Task: estimate the r2SCAN+D3(BJ) result for TiCaCl5 (space group C2/c, monoclinic).
Answer: ΔEf -2.26 eV atom⁻¹